Simulation summary

With HSE, we obtain for Co on Al's site in wurtzite AlN (P63mc) (charge -1, spin 3/2, about C3v symmetry, nucleus: Al with 4 N at 1.84 to 1.91 Å, 3.06 Å from the atom with the most spin, mean of 3 alike) a quadrupole coupling eQVzz/h of ²⁷Al of -4.73 MHz, a field-gradient asymmetry η of 0.66, a net spin on the atom (in its Voronoi cell) of 0.004 electrons, a net p spin on the atom (in its PAW sphere) of 0.001 electrons and a net d spin on the atom (in its PAW sphere) of 0.001 electrons.